| crystal | symmetry | case | theory | remark | result |
|---|---|---|---|---|---|
| α-quartz silicon dioxide | P3221 | Re-for-Si substitution (Re_Si), total spin moment of 2 μB in the +1 charge state and 1 μB in the 0 charge state | DD-r2SCAN | - | mass-weighted displacement ΔQ between charge states +1 and 0 4.19 amu^½ Å; ΔR_max between charge states +1 and 0 0.44 angstrom |
| underdense amorphous InGaZnO4 of density 5.53 g/cm³ | - | O atom (bonded to 1 In and 2 Ga at 1.83 to 2.19 Å), undefected host, quenched structure no. 3 | HSE06 on r2SCAN geometries | such values missed their lab check; a learned potential made the glass | ¹⁷O NMR quadrupolar coupling parameter C_Q 5.12 MHz |
| surface of amorphous Al2O3, initially clean, with HCl adsorbed at an areal density of 7.2 nm⁻² | - | 1.11 nm² surface cell | r2SCAN+rVV10 | a rebuilt layer, which a real surface needn't reach; one patch of a glass that a learned potential made | number of back bonds broken in the simulation cell 9 |
| isolated system of two neutral potassium atoms | - | ΔE = E_pair − ΣE_atom, lowest electronic state identified | scalar-relativistic r2SCAN | not checked against measurements | interaction energy ΔE_int at 0.5 Å 841.9 eV; interaction energy ΔE_int at 0.6 Å 516.7 eV; interaction energy ΔE_int at 0.7 Å 338.2 eV; interaction energy ΔE_int at 0.8 Å 218.6 eV; interaction energy ΔE_int at 0.9 Å 141.7 eV; interaction energy ΔE_int at 1 Å 96.05 eV |